Simulation summary

With PET-OMat-S (machine-learned potential), we obtain for ordered W₀.₅Mo₀.₅N (space group P3̄m1, trigonal) a single-crystal elastic constant C44 of 281.0 GPa.
With r2SCAN+rVV10, we obtain for AuGaSTe (space group R3m) an electronic DOS in a window of about ±0.2 eV centered on the Fermi energy of 0.099 states/eV per atom.
With DFT-PBEsol, we obtain for AuNa₂KO₂ (space group I4mm, tetragonal) a calculated Eg of 2.01 eV.
Calculations on cubic perovskite MoCaO₃ with PBEsol+U yield a lowest optical-branch frequency at the BZ center (negative for an imaginary mode) of -72.79 1/cm.
Calculations on Hf2Ti3O10 (space group C2/m) with DFT-PBEsol yield a mean bond length between the Ti site and its 8 nearest neighbours of 2.103 Å.
With PET-OMAD-S (machine-learned potential), we obtain for a nanosheet of IrCoCl₆ (+1.5% biaxial strain in its plane) a strain energy per atom of 3.236 meV atom⁻¹ and an average in-plane stress σ2D (+ tensile, − compressive) of 0.908 N/m.
With DFT (LDA), we obtain for ZnCd₄S₃Se₂ (space group R3m, rhombohedral) a calculated Eg of 0.32 eV.
With PET-MAD-S 1.6 (machine-learned potential), we obtain for CdBe2Ge2 (space group P4/nmm) (remark: without LO-TO splitting) a maximum zone-center phonon frequency (no LO-TO splitting) of 554 1/cm.
With optB88-vdW, we obtain for ordered Sc₀.₅In₀.₅N (space group P4/mmm, tetragonal) (-0.75% uniaxial strain along [001]) an atomic volume of 12.4 Å^3/atom.
Calculations on ordered GaP₀.₅As₀.₅ (space group Pm, monoclinic) with GW (G₀W₀@PBE) yield a calculated minimum direct energy gap of 1.846 eV. As measured, GaP0.5As0.5 (alloy, F-43m) has a smallest direct gap of 2.04 eV (polycrystal, 1e+17 carriers per cm³, 300 K, electroreflectance).
Calculations on VMgAsO₆ (space group Cm, monoclinic) (at 4.5 GPa) with hybrid DFT (HSE06) yield a calculated Eg of 3.59 eV.
Calculations on CuS₂ (space group P6₃/mmc, hexagonal) with PBE+D3(BJ) yield a density ρ of 4.074 g/cm^3, an average nearest-neighbor distance of 2.243 Å, a unit cell dimension a of 3.657 Å, a unit cell dimension c of 8.985 Å and a minimum Cu–neighbor distance d_min of 2.376 Å. In the lab, CuS2 (pyrite type, Pa-3) shows a density of 4.24 g/cm³.
Calculations on Al₂CTe (space group R3m, rhombohedral) (-1% uniaxial strain along [1-100]) with SevenNet-l3i5 (machine-learned potential) yield a strain energy per atom of 0.639 meV atom⁻¹ and a uniaxial stress σ (positive in tension) of -1.097 GPa.
Calculations on PAsO₄ (space group Pnma, orthorhombic) (-1.6% biaxial strain in the (001) plane) with r2SCAN+rVV10 yield an electron effective mass of 1.18 m₀.
With optB88-vdW, we obtain for CoK₂I₄ (space group P2₁/m, monoclinic) (+1.6% biaxial strain in the (001) plane, other dimensions held) a net spin moment of 0.43 μB per atom.
With DFT-PBE, we obtain for Al₂Hf₅C₃ (space group R3̄m, rhombohedral) (at 12 GPa) a change in cell volume of -6.734 %.
Calculations on MgZn2O3 (space group Cm) (+1.6% biaxial strain in the (001) plane, other dimensions held) with DFT (LDA) (remark: doubtful) yield a strain energy per atom of 5.721 meV atom⁻¹.
Calculations on Sc2In2AlN5 (space group R3m) (-2.25% uniaxial strain along [0001], other dimensions held) with DFT-PBEsol yield an electron effective mass of 0.42 m₀.
With DFT (r2SCAN), we obtain for 2H-Si₀.₅Ge₀.₅ (+1.2% uniaxial strain along [11-20]) an atomic volume of 21.6 Å^3/atom.
With DFT-PBE, we obtain for Co₆MoAl (space group P6̄m2, hexagonal) (-0.8% biaxial strain in the (11-20) plane) a unit cell dimension a of 5.059 Å, a unit cell dimension c of 4.066 Å, a density ρ of 8.710 g/cm^3, an average nearest-neighbor distance of 2.483 Å, a d_min(Mo–first shell) of 2.529 Å and a distance from molybdenum to the furthest atom in its first coordination sphere of 2.560 Å.
With MEAM (force field), we obtain for rock-salt TiN (space group Fm-3m) (-2% uniaxial strain along [001]) (remark: without LO-TO splitting) a maximum zone-center phonon frequency (no LO-TO splitting) of 615 1/cm.
With DFT-PBE, we obtain for Hf3W3Si2C4 (space group P3m1) (on the lattice of Hf3W3Al2C4) an electronic DOS in a window of about ±0.4 eV centered on the Fermi energy of 0.457 states/eV per atom.
With DFT-PBEsol, we obtain for PdIr₃GeSi₃ (space group Pm, monoclinic) an atomic volume of 14.6 Å^3/atom.
Calculations on Al₂NP (space group P3m1, trigonal) with DFT-PBEsol yield a VRH shear modulus G of 55.41 GPa, an isotropic Young's modulus in the Voigt–Reuss–Hill (VRH) scheme of 143.5 GPa, a single-crystal elastic constant C11 of 185.1 GPa, a single-crystal elastic constant C12 of 80.55 GPa, a single-crystal elastic constant C13 of 68.71 GPa and a single-crystal elastic constant C33 of 250.9 GPa.